{"compound": "GaN", "system": "Cd_Ga–In_Ga complex, charge +1, spin 1, about C1 symmetry, nucleus: Ga with 4 N at 1.93 to 1.94 Å, 3.89 Å from the atom with the most spin", "method": "r²SCAN on HSE06 geometries", "remark": "the sign means little, as η is near 1", "quadrupole coupling eQVzz/h of ⁶⁹Ga [MHz]": 5.17}
{"compound": "β-Ga2O3", "space_group": "C2/m", "system": "Al on Ga's site next to Li on Ga's site, charge +1, spin 3/2, on the Ga site with 4 O at a mean 1.84 Å and the Ga site with 6 O at a mean 2.00 Å, about C1 symmetry, nucleus: Ga with 4 O at 1.82 to 1.89 Å, 3.64 Å from the atom with the most spin", "method": "DD-PBE0 on HSE06 geometries", "remark": "the ground state is unsure; the sign means little, as η is near 1", "quadrupole coupling eQVzz/h of ⁶⁹Ga [MHz]": 24.1}